First-principles data

Compound, Space group, System, Method, Remark, Highest zone-center phonon [cm⁻¹]
Al4NAs3, Amm2, "+3% biaxial strain in the (010) plane, other dimensions held", DFT-PBEsol, without LO-TO splitting, 527